Simulation summary

formula; space group; system; theory; DOS near EF (about ±0.4 eV) [states/eV per atom]
rhombohedral Ta3MoS7Se; R3m; neutral selenium antisite on the tantalum site (Se_Ta) (site 3 of 3), 36-atom supercell; HSE06+D3(BJ); 0.291
hexagonal La-Zn-Bi compound La6ZnBi2; P-62m; aluminum-for-zinc substitution (Al_Zn), dopant: Al, 25%; DFT (r2SCAN); 1.204
trigonal Y-Ru-In compound Y6RuIn2; P31m; germanium-for-indium substitution (Ge_In), site fraction 1/6; BLYP; 1.103
Mg7In4Sn; P-3m1; neutral Mg vacancy (site 4 of 4), 48-atom cell; DFT (PBEsol); 0.371
cubic Ti-Ta-Cr compound TiTaCr4; F-43m; hafnium-for-titanium substitution (Hf_Ti), site fraction 1/4; TM; 0.722
triclinic V-Mo compound V2Mo13; P-1; -; r2SCAN+SOC; 0.527
Y2PtNiC; P4/mmm; -; DFT (PBEsol); 0.495
orthorhombic Sc-Ag-Al compound Sc4AgAl3; Pmmm; lanthanum-for-scandium substitution (La_Sc) (next to 8 Al), site fraction 1/16; hybrid DFT (HSE06); 0.463
rhombohedral titanium sulfide Ti2S3; R-3; -; TM; 0.636
orthorhombic iridium silicide Ir2Si; Pnma; -; hybrid DFT (HSE06); 0.322
cubic Ca-Y-Ir compound CaYIr4; F-43m; -; hybrid DFT (HSE06); 0.595
Hf2Ta3VC6; C2/m; -; hybrid DFT (HSE06); 0.242
orthorhombic Ta-Ru-Pt-Pd compound TaRuPtPd; Pmmm; neutral palladium antisite on the platinum site (Pd_Pt), 32-atom supercell; DFT (r2SCAN); 0.561
Mg4ZrNb3N8; R-3m; neutral N vacancy (next to 3 Mg and 3 Nb), 32-atom cell; hybrid DFT (HSE06); 0.214
Nb3GaC; Cmcm; -; optB88-vdW; 0.461
Hf2CSn; R3m; neutral Hf vacancy (site 1 of 2), 28-atom cell; optPBE-vdW; 0.349
triclinic Mo-Ni-Al compound Mo2NiAl9; P1; neutral aluminum vacancy (V_Al) (site 1 of 5), 36-atom supercell; DFT (PBEsol); 0.500
orthorhombic Mg-Zr compound MgZr3; Fmmm; -; LDA (VWN); 1.025
monoclinic hafnium tantalum niobium nitride Hf4TaNb3N8; Pm; -; r2SCAN+rVV10+SOC; 0.248
tetragonal Ti-Ru-Ir-Al compound Ti2Ru3IrAl2; P4/mmm; -; r2SCAN+rVV10; 0.309
monoclinic NbWS3Se; Pm; neutral selenium vacancy (V_Se), 36-atom supercell; rVV10; 0.400
monoclinic tantalum tungsten carbide Ta7WC4; Pm; molybdenum-for-tantalum substitution (Mo_Ta) (site 5 of 7), site fraction 1/14; DFT (LDA); 0.349
CrB-type ScSi; -; titanium-for-scandium substitution (Ti_Sc), site fraction 1/14; r2SCAN-L; 0.532
monoclinic GeSiC3; Cm; neutral germanium antisite on the silicon site (Ge_Si), 50-atom supercell; DFT (LDA); 0.091